Simulation summary

[r2SCAN+rVV10] In2Bi2Te5 (P-3m1, no. 164): Bader partial charge averaged over Bi sites = 0.64 e, Bader partial charge averaged over In sites = 0.69 e, Bader partial charge averaged over Te sites = -0.53 e
[DFT (r2SCAN)] Fe5Mn2SiB2 (P4/mbm, no. 127): mean Bader atomic volume of manganese = 10.2 Å³, mean Bader atomic volume of iron = 10.7 Å³, mean Bader atomic volume of silicon = 11.4 Å³, mean Bader atomic volume of boron = 8.0 Å³
[r2SCAN+rVV10] Au2ZnBr4 (I-42m, no. 121): in-plane electron effective mass m*ab = 0.22 m_0, effective mass of electrons along the crystallographic c axis = 0.26 m_0
[r2SCAN+rVV10 shifted to the HSE06 gap] LiRbSe (P4/nmm, no. 129): direct absorption onset at α = 1 μm⁻¹ = 3.48 eV, computed E_onset − Eg = 0.10 eV, direct absorption onset at α = 10 μm⁻¹ = 4.09 eV, direct absorption coefficient at 589 nm = 0.00 per μm, ideal PCE at 0.5 μm absorber thickness (direct transitions only) = 1.3 %
[DFT (r2SCAN)] Ca3Ir3Zn (Cmcm): DOS at EF with SOC = 0.51 per eV per atom, cohesive energy including spin-orbit coupling = 4.33 eV/atom
[DFT (r2SCAN)] Na2SrInF8 (Pmmm): E_f = -2.9 eV/atom
[r2SCAN+rVV10] CdSr3Br8 (C222, no. 21): E_hull = 81 meV per atom, crystal binding energy relative to isolated atoms = 3.58 eV/atom, density ρ = 3.74 g cm⁻³
[r2SCAN+rVV10] NpHgPbBr6 (P-31c, no. 163): computed direct band gap = 0.58 eV, computed energy gap including spin-orbit interaction = 0.53 eV